First-principles data

We ran DD-PBE0 on HSE06 geometries on a scandium atom occupying a silicon lattice site in beta-SiC (3C polytype, charge 0, spin 1/2, about C3v symmetry, nucleus: Si with 4 C at 1.88 to 1.89 Å, 3.3 Å from the atom with the most spin, mean of 3 alike) and found that its net unpaired spin inside the atomic Voronoi polyhedron is -0.001 electrons.